Formula  Case  Functional  Remark  Electron affinity [eV]
TiSnS4  2D sheet, on the lattice of HfSnS4  PBEsol  -  6.35
ZrSn3S8  sheet  HSE06@PBE  -  5.54
NaBiCl4  2D sheet  PBEsol  -  4.70
BiTeI  2D sheet, +0.75% biaxial strain in its plane  HSE06@PBE  doubtful  4.05
In3GaSe3S  2D sheet  LDA  doubtful  4.49
GeS2  2D sheet  PBEsol  -  4.15
BiSbI6  2D sheet, +1.6% biaxial strain in its plane  HSE06  -  3.82
InSe  2D sheet, -1% biaxial strain in its plane  PBE  -  4.43